{"compound": "Co2Pu", "space_group": "Fd-3m, no. 227", "system": "Ru replacing Co (Ru_Co), doped with 25% ruthenium", "method": "r2SCAN", "density of states within about 0.4 eV of the Fermi level [states/eV per atom]": 1.859, "spin polarisation near the Fermi level [%]": 51.94, "net spin moment of the cell [μB]": 11.64, "largest spin moment on one atom [μB]": 4.756}
{"compound": "Y2Zn4GaAl3", "space_group": "P-4m2", "system": "Sn substituting for Ga, 1 in 4", "method": "HSE06", "density of states within about 0.4 eV of the Fermi level [states/eV per atom]": 0.191}
{"compound": "B2 cobalt monoaluminide", "method": "HSE06", "density of states within about 0.4 eV of the Fermi level [states/eV per atom]": 0.254}
{"compound": "WTa", "space_group": "P-1, no. 2", "system": "neutral N interstitial (N_i), supercell of 32 atoms", "method": "SG4", "density of states within about 0.4 eV of the Fermi level [states/eV per atom]": 0.595}
{"compound": "Co6BSi2", "space_group": "P-62m, no. 189", "method": "PBEsol", "density of states within about 0.4 eV of the Fermi level [states/eV per atom]": 1.079, "spin polarisation near the Fermi level [%]": -39.99, "largest spin moment on one atom [μB]": 0.894, "magnetocrystalline anisotropy (positive for an easy axis) [meV/atom]": -0.008, "magnetocrystalline anisotropy per volume (positive for an easy axis) [MJ/m³]": -0.135, "orbital moment of the most magnetic element [μB]": 0.030}
{"compound": "Ga2CuRh2MnTi2", "space_group": "P-4m2, no. 115", "method": "PBEsol", "density of states within about 0.4 eV of the Fermi level [states/eV per atom]": 0.422}
{"compound": "Cu2La2P3", "space_group": "P-1, no. 2", "system": "neutral La vacancy defect (Vac_La) (10-fold site), supercell of 28 atoms", "method": "MS1", "density of states within about 0.4 eV of the Fermi level [states/eV per atom]": 0.425}
{"compound": "ReNaF6", "space_group": "Fm-3m, no. 225", "system": "Cr replacing Re (Cr_Re), substituted fraction x = 1/4", "method": "r2SCAN", "remark": "doubtful: the run may have ended in a false, metastable or unconverged electronic or spin state", "density of states within about 0.4 eV of the Fermi level [states/eV per atom]": 0.422, "spin polarisation near the Fermi level [%]": 99.98, "largest spin moment on one atom [μB]": 1.510}
{"compound": "SnTiK2O6", "space_group": "P4mm, no. 99", "system": "As replacing Sn (As_Sn), substituted fraction x = 1/4", "method": "PBEsol", "density of states within about 0.4 eV of the Fermi level [states/eV per atom]": 0.633, "spin polarisation near the Fermi level [%]": -28.05, "net spin moment of the cell [μB]": 3.901, "largest spin moment on one atom [μB]": 0.324}
{"compound": "SrCa2Cu2", "space_group": "Cc", "system": "neutral Cu-on-Ca antisite (3-fold site), 30-atom cell", "method": "vdW-DF2", "density of states within about 0.4 eV of the Fermi level [states/eV per atom]": 0.645}
{"compound": "Pb3Zr5As", "space_group": "P6_3/mcm, no. 193", "system": "Sn replacing As (Sn_As), substituted fraction x = 1/4", "method": "HSE06", "density of states within about 0.4 eV of the Fermi level [states/eV per atom]": 0.408}
{"compound": "AlCr", "space_group": "P4/nmm, no. 129", "system": "neutral Al vacancy defect (Vac_Al), supercell of 32 atoms", "method": "LAK", "density of states within about 0.4 eV of the Fermi level [states/eV per atom]": 0.566}
{"compound": "Cu2NiCo2Ru3", "space_group": "C222, no. 21", "system": "Pt replacing Co (Pt_Co) (site 2 of 2), substituted fraction x = 1/8", "method": "r²SCAN+rVV10", "density of states within about 0.4 eV of the Fermi level [states/eV per atom]": 1.004, "spin polarisation near the Fermi level [%]": -17.36, "net spin moment of the cell [μB]": 22.95, "largest spin moment on one atom [μB]": 1.961}
{"compound": "Y6AsN2S2", "space_group": "C2/m, no. 12", "system": "Sc replacing Y (Sc_Y) (site 1 of 2), substituted fraction x = 1/24", "method": "r²SCAN+D3(BJ)-ATM", "density of states within about 0.4 eV of the Fermi level [states/eV per atom]": 0.368}
{"compound": "PdPtMg2", "space_group": "Cmmm, no. 65", "system": "neutral Pd on the Pt site (Pd_Pt), supercell of 32 atoms", "method": "PBEsol", "density of states within about 0.4 eV of the Fermi level [states/eV per atom]": 0.243}
{"compound": "BiY4As2Se", "space_group": "P2/m, no. 10", "system": "Ta replacing Y (Ta_Y) (next to 3 As, 2 Bi and 1 Se), substituted fraction x = 1/16", "method": "r2SCAN", "density of states within about 0.4 eV of the Fermi level [states/eV per atom]": 0.292}
{"compound": "Zr5Te4", "space_group": "I4/m", "system": "V substituting for Zr (12-fold site), 1 in 15", "method": "HSE06", "density of states within about 0.4 eV of the Fermi level [states/eV per atom]": 0.475}
{"compound": "W4C3", "space_group": "I4/mmm, no. 139", "system": "P replacing C (P_C) (site 2 of 2), substituted fraction x = 1/15", "method": "SG4", "density of states within about 0.4 eV of the Fermi level [states/eV per atom]": 0.428}
{"compound": "beta-W-type InNb3", "system": "vanadium replacing In, doped with 12.5% vanadium", "method": "r2SCAN", "density of states within about 0.4 eV of the Fermi level [states/eV per atom]": 1.134}
{"compound": "Nb5Se4", "space_group": "I4/m", "method": "r2SCAN", "remark": "doubtful: the average over energy may be far from the value at the Fermi level itself, and can even change the other way", "density of states within about 0.4 eV of the Fermi level [states/eV per atom]": 0.529}
{"compound": "LuTi7Co8", "space_group": "Fd-3m", "system": "far pair", "method": "r2SCAN", "density of states within about 0.4 eV of the Fermi level [states/eV per atom]": 0.560, "spin polarisation near the Fermi level [%]": 58.64, "largest spin moment on one atom [μB]": 1.437, "interaction energy of the pair (negative for attraction) [eV]": 0.113}
{"compound": "orthorhombic Cu2GeSe3", "space_group": "Imm2", "method": "vdW-DF-C09", "density of states within about 0.4 eV of the Fermi level [states/eV per atom]": 0.187}
{"compound": "Sr4Zn3Si", "space_group": "Pmm2", "system": "neutral Zn vacancy (site 3 of 3), 32-atom cell", "method": "HSE06", "density of states within about 0.4 eV of the Fermi level [states/eV per atom]": 0.595}
{"compound": "WSc7Si16", "space_group": "C2, no. 5", "system": "intermediate defect pair", "method": "HSE06", "density of states within about 0.4 eV of the Fermi level [states/eV per atom]": 0.259}